Computed values

Formula, Case, Theory, Remark, E_form(q = +2) [eV], E_form(q = +1) [eV], E_form(q = 0) [eV]
Si vacancy near the interface of SiO2 on Si(001) under 1.5% biaxial tension, "on the Si side, 2.1 Å from interface 1, site with 4 Si nearest neighbors, Fermi level at the Si valence band maximum, Si reservoir", hybrid DFT (HSE06), one site in one model; the defect moves or rebonds away from this site; includes a wider rearrangement of the stack; not checked against measurements, 1.85, 2.05, 2.12